Computed values

According to DFT-HSE06, Zr replacing Ga in 3C-GaP (charge -1, spin 1, about Td symmetry, nucleus: P with 3 Ga at 2.33 to 2.34 Å and 1 Zr at 2.51 Å, 2.51 Å from the atom with the most spin, mean of 4 alike) (remark: the isotropic part lacks core polarization) has an eigenvalue of A(³¹P) closest to zero of -47.2 MHz, an intermediate-magnitude principal value of the ³¹P hyperfine tensor of -47.2 MHz and a ³¹P HFC A<sub>zz</sub> (principal value of largest magnitude) of -49.7 MHz.
At the DFT-HSE06 level, a vacancy–H defect pair (Va<sub>In</sub>–H<sub>i</sub>) in zinc-blende InP (charge -1, spin 1/2, about Cs symmetry, nucleus: P with 4 In at 2.56 to 2.57 Å, 4.05 Å from the atom with the most spin) (remark: the isotropic part lacks core polarization) shows an eigenvalue of A(³¹P) closest to zero of 14.7 MHz, an intermediate-magnitude principal value of the ³¹P hyperfine tensor of 15.4 MHz and a ³¹P HFC A<sub>zz</sub> (principal value of largest magnitude) of 59.6 MHz.
According to DFT-HSE06, a Mg–P defect pair (Mg<sub>Si</sub>–P<sub>C</sub>) in 4H-SiC (4H polytype, charge +1, spin 1, on the quasi-cubic site of C and the quasi-cubic site of Si, about Cs symmetry, nucleus: P with 3 Si at 2.14 to 2.16 Å and 1 Mg at 2.36 Å, part of the defect, 3.19 Å from the atom with the most spin) (remark: the isotropic part lacks core polarization) has an eigenvalue of A(³¹P) closest to zero of 104 MHz, an intermediate-magnitude principal value of the ³¹P hyperfine tensor of 107 MHz and a ³¹P HFC A<sub>zz</sub> (principal value of largest magnitude) of 183 MHz.